Computed values

Within r2SCAN meta-GGA, rhombohedral SrLa3Pd8 in R3m is found to have a La 5d orbital occupancy per atom of 2.1, an occupied La 5d band center relative to the Fermi level of -2.74 eV, a La 4f orbital occupancy per atom of 0.2, an occupied La 4f band center relative to the Fermi level of -2.43 eV, a Pd 4d orbital occupancy per atom of 9.3 and an occupied Pd 4d band center relative to the Fermi level of -3.04 eV.
hexagonal Sc3PdZn3Ge2 in P-62m was studied in r2SCAN meta-GGA, where its imaginary part of the interband dielectric function at 3 eV equals 18 and its imaginary part of the interband dielectric function at 5 eV equals 9.2.
Within r2SCAN meta-GGA, rhombohedral MgAg4Al2 in R-3m is found to have a modulus of rigidity of 26.6 GPa, a Young modulus of 71.4 GPa, a Poisson ratio (ν) of 0.34, a theoretical density of 6.85 g/cm³, a bulk modulus (K) of 69.3 GPa and a universal anisotropic index of 1.6.
Within r2SCAN+U+rVV10 shifted to the HSE06 gap, monoclinic Mg5FeCl12 in C2/m is found to have a refractive index at 589 nm normal to the ab plane of 1.74, a n (E ∥ a, λ = 589 nm) of 1.77 and an index of refraction along b at a wavelength of 589 nm of 1.77.